First-principles data

r²SCAN shifted to the HSE06 gap predicts that orthorhombic LiAlS2 (space group Pna21) has a refractive index in the long-wavelength limit of 2.03, a high-frequency dielectric constant of 4.12, a RI at 589 nm of 2.09, a birefringence in the long-wavelength limit of 0.015, an optical anisotropy Δn (589 nm) of 0.018 and an Abbe no. of 27.

r²SCAN+rVV10 shifted to the HSE06 gap predicts that RbKNaAs (space group P-3m1) has a refractive index in the long-wavelength limit of 2.56, a high-frequency dielectric constant of 6.54, a RI at 589 nm of 3.25, a birefringence in the long-wavelength limit of 0.057, an optical anisotropy Δn (589 nm) of 0.172 and a photon energy hν at the 1 per micron onset of direct absorption of 0.97 eV.

r²SCAN+rVV10 shifted to the HSE06 gap predicts that orthorhombic InCl2 (space group Pnna) has a refractive index in the long-wavelength limit of 1.90, a high-frequency dielectric constant of 3.60, a RI at 589 nm of 1.96, a birefringence in the long-wavelength limit of 0.050, an optical anisotropy Δn (589 nm) of 0.061 and an Abbe no. of 18. When InCl2 (phase not stated) is measured, the refractive index is 1.726.

r²SCAN shifted to the HSE06 gap + SOC gives tetragonal Hf2Ni2GaBi (space group I-42d) a refractive index in the long-wavelength limit of 4.56, a high-frequency dielectric constant of 20.8, a RI at 589 nm of 4.62, a birefringence in the long-wavelength limit of 0.017, an optical anisotropy Δn (589 nm) of 0.354 and a photon energy hν at the 1 per micron onset of direct absorption of 0.93 eV.

r²SCAN shifted to the HSE06 gap predicts that weberite-type Na2ZnAlF7 has a refractive index in the long-wavelength limit of 1.37, a high-frequency dielectric constant of 1.89, a RI at 589 nm of 1.38, a birefringence in the long-wavelength limit of 0.003, an optical anisotropy Δn (589 nm) of 0.003 and an Abbe no. of 120.

r²SCAN+U shifted to the HSE06 gap predicts that monoclinic NaBaCr2F9 (space group P21/c) has a refractive index in the long-wavelength limit of 1.53, a high-frequency dielectric constant of 2.35, a RI at 589 nm of 1.54, a birefringence in the long-wavelength limit of 0.004, an optical anisotropy Δn (589 nm) of 0.005 and an Abbe no. of 69.

r²SCAN shifted to the HSE06 gap + SOC gives Rb2CaPuO6 (space group Fm-3m) a refractive index in the long-wavelength limit of 2.06, a high-frequency dielectric constant of 4.23, a RI at 589 nm of 2.31, a photon energy hν at the 1 per micron onset of direct absorption of 2.15 eV, a calculated absorption edge offset above Eg of 0.01 eV and a photon energy hν at the 10 per micron onset of direct absorption of 3.61 eV.

r²SCAN+rVV10 shifted to the HSE06 gap predicts that triclinic C10H5BrO3 (space group P-1) has a refractive index in the long-wavelength limit of 1.91, a high-frequency dielectric constant of 3.64, a RI at 589 nm of 1.99, a birefringence in the long-wavelength limit of 0.566, an optical anisotropy Δn (589 nm) of 0.668 and an Abbe no. of 13.

r²SCAN+rVV10 shifted to the HSE06 gap predicts that triclinic C14H15N3O3 (space group P-1) has a refractive index in the long-wavelength limit of 1.86, a high-frequency dielectric constant of 3.45, a RI at 589 nm of 1.95, a birefringence in the long-wavelength limit of 0.598, an optical anisotropy Δn (589 nm) of 0.745 and an Abbe no. of 11.

r²SCAN shifted to the HSE06 gap predicts that tetragonal Pr2MoO6 (space group I41/acd) has a refractive index in the long-wavelength limit of 2.09, a high-frequency dielectric constant of 4.38, a RI at 589 nm of 2.15, a birefringence in the long-wavelength limit of 0.062, an optical anisotropy Δn (589 nm) of 0.071 and an Abbe no. of 27.

r²SCAN+rVV10 shifted to the HSE06 gap gives monoclinic Cs8Br3Cl4F (space group C2/m) a refractive index in the long-wavelength limit of 1.59, a high-frequency dielectric constant of 2.53, a RI at 589 nm of 1.61, a birefringence in the long-wavelength limit of 0.002, an optical anisotropy Δn (589 nm) of 0.002 and an Abbe no. of 44.

r²SCAN+rVV10 shifted to the HSE06 gap predicts that monoclinic C8H5NO8U (space group C2/c) has a refractive index in the long-wavelength limit of 1.75, a high-frequency dielectric constant of 3.05, a RI at 589 nm of 1.78, a birefringence in the long-wavelength limit of 0.194, an optical anisotropy Δn (589 nm) of 0.218 and an Abbe no. of 31.

r²SCAN+U+rVV10 shifted to the HSE06 gap predicts that trigonal TlCaMnCl6 (space group P-3) has a refractive index in the long-wavelength limit of 2.01, a high-frequency dielectric constant of 4.04, a RI at 589 nm of 1.48, a birefringence in the long-wavelength limit of 0.032, an optical anisotropy Δn (589 nm) of 0.264 and a photon energy hν at the 1 per micron onset of direct absorption of 1.70 eV.

r²SCAN+rVV10 shifted to the HSE06 gap predicts that tetragonal Ga4SnSb2Te (space group I-42m) has a refractive index in the long-wavelength limit of 3.76, a high-frequency dielectric constant of 14.1, a RI at 589 nm of 4.98, a birefringence in the long-wavelength limit of 0.024, an optical anisotropy Δn (589 nm) of 0.085 and a photon energy hν at the 1 per micron onset of direct absorption of 0.88 eV.

r²SCAN+rVV10 shifted to the HSE06 gap predicts that tetragonal SiTe2 (space group I-42d) has a refractive index in the long-wavelength limit of 2.89, a high-frequency dielectric constant of 8.37, a RI at 589 nm of 3.32, a birefringence in the long-wavelength limit of 0.147, an optical anisotropy Δn (589 nm) of 0.146 and a photon energy hν at the 1 per micron onset of direct absorption of 2.40 eV.

r²SCAN shifted to the HSE06 gap predicts that triclinic KSbIF3 (space group P-1) has a refractive index in the long-wavelength limit of 1.91, a high-frequency dielectric constant of 3.63, a RI at 589 nm of 1.98, a birefringence in the long-wavelength limit of 0.234, an optical anisotropy Δn (589 nm) of 0.290 and an Abbe no. of 16.

r²SCAN+rVV10 shifted to the HSE06 gap predicts that triclinic C21H36O8 (space group P1) has a refractive index in the long-wavelength limit of 1.58, a high-frequency dielectric constant of 2.49, a RI at 589 nm of 1.59, a birefringence in the long-wavelength limit of 0.071, an optical anisotropy Δn (589 nm) of 0.074 and an Abbe no. of 69.

r²SCAN shifted to the HSE06 gap + SOC predicts that tetragonal Pb2InI5 (space group I4/mcm) has a refractive index in the long-wavelength limit of 2.79, a high-frequency dielectric constant of 7.79, a RI at 589 nm of 3.35, a birefringence in the long-wavelength limit of 0.065, an optical anisotropy Δn (589 nm) of 0.046 and a photon energy hν at the 1 per micron onset of direct absorption of 2.23 eV.

r²SCAN shifted to the HSE06 gap predicts that orthorhombic ZnScGaO4 (space group Imma) has a refractive index in the long-wavelength limit of 1.93, a high-frequency dielectric constant of 3.74, a RI at 589 nm of 1.97, a birefringence in the long-wavelength limit of 0.027, an optical anisotropy Δn (589 nm) of 0.029 and an Abbe no. of 39.

r²SCAN+rVV10 shifted to the HSE06 gap gives monoclinic Na3GeSe3 (space group P21/c) a refractive index in the long-wavelength limit of 2.23, a high-frequency dielectric constant of 4.99, a RI at 589 nm of 2.39, a birefringence in the long-wavelength limit of 0.102, an optical anisotropy Δn (589 nm) of 0.078 and an Abbe no. of 9.0.

r²SCAN+rVV10 shifted to the HSE06 gap gives C6H7N3O (space group C2/c) a refractive index in the long-wavelength limit of 1.79, a high-frequency dielectric constant of 3.19, a RI at 589 nm of 1.83, a birefringence in the long-wavelength limit of 0.337, an optical anisotropy Δn (589 nm) of 0.384 and an Abbe no. of 23.

r²SCAN+rVV10 shifted to the HSE06 gap predicts that Rb2(HTe)(SeH) (space group Pm) has a refractive index in the long-wavelength limit of 1.81, a high-frequency dielectric constant of 3.28, a RI at 589 nm of 1.88, a birefringence in the long-wavelength limit of 0.019, an optical anisotropy Δn (589 nm) of 0.007 and an Abbe no. of 16.

r²SCAN+rVV10 shifted to the HSE06 gap gives Na3Pm2AcSe6 (space group C2/m) a refractive index in the long-wavelength limit of 2.35, a high-frequency dielectric constant of 5.52, a RI at 589 nm of 2.51, a birefringence in the long-wavelength limit of 0.118, an optical anisotropy Δn (589 nm) of 0.152 and an Abbe no. of 11.

r²SCAN shifted to the HSE06 gap predicts that CmBS3 (space group Pna21) has a refractive index in the long-wavelength limit of 2.50, a high-frequency dielectric constant of 6.23, a RI at 589 nm of 2.63, a birefringence in the long-wavelength limit of 0.084, an optical anisotropy Δn (589 nm) of 0.095 and an Abbe no. of 14.